Computed values

1. the reaction IrCp(CO)2* + O* → Ir(cyclo[CCHCHCHCH])(CO)2* + OH* on Ir(100): rev-vdW-DF2 carbon-hydrogen distance in the activated complex (bond being broken) 1.34 angstrom, TS H···O distance (bond formation) 1.32 angstrom, imaginary frequency of the transition state (magnitude, rigid slab) 1478 1/cm, net Bader charge of the adsorbate at the transition state -1.00 e, ΔZPE‡ (forward) -0.14 eV